Crystal, Symmetry, System, Theory, Remark, Result
amorphous In-Ga-O with In:Ga = 2:1, -, "In atom (bonded to 5 O; 2.50 Å from the defect) at interstitial H (charge -1; as H on metal; nearest metals Ga at 1.5 Å, In at 2.5 Å, Ga at 2.6 Å, Ga at 3.1 Å and In at 3.4 Å)", r²SCAN, "such values missed their lab check, which had only other elements; a learned potential made the glass; usually not the lowest form at this charge; includes a lasting rearrangement of the glass", ¹¹⁵In quadrupolar coupling constant C_Q 381 MHz; quadrupolar asymmetry parameter ηQ 0.37
reaction Ni(CH2CHCH2)(Cp)* → Ni(Cp)* + CH2CHCH2* on Al/Ni-terminated NiAl(110) precovered with 2.1 CH3CH(CH2)CH3 per nm², -, 0.94 nm² cell, harmonic transition-state theory on rev-vdW-DF2, "this method missed its lab check on clean surfaces' barriers; the path may rise further; only an estimate, as no saddle converged; may be too fast, as any rise to the separated fragments isn't counted", "log10 of the forward rate coefficient in s⁻¹ at 200 °C 5.1; log10 of the forward rate coefficient in s⁻¹ at 300 °C 6.3; log10 of the forward rate coefficient in s⁻¹ at 400 °C 7.1; log10 of the reactive sticking probability at 300 °C, assuming no blocking by the layer -5.0"
Ru, "P6_3/mmc, No. 194", "pair of carbon and nitrogen interstitials, 96-site supercell, 2.57 Å apart, sharing 3 host neighbours, C beside 6 Ru, N beside 6 Ru", r²SCAN, not checked against measurements, binding energy of the complex (positive if association is favoured) -0.381 eV
wurtzite AlN, P63mc, "interstitial Al, charge 0, Cs symmetry, atom: the defect's Al, with 3 N and 6 Al as neighbours", HSE06 at r²SCAN's lattice, -, "Einstein frequency along the stiffest axis (all other atoms fixed, 72-site supercell, single k-point) 556 cm^-1"